vdW-DF3-opt1 predicts that Ba2ZnSeO6 (Fm-3m) has a volume per atom of 12.7 Å3/atom.